DFT (PBEsol) gives Li2MgSnS4 (I-4) an electron effective mass of 0.39 mₑ.